Computed values

DD-r2SCANH gives cubic double perovskite barium holmium tantalate (remark: 4f levels left out) a computed band gap of 5.95 eV.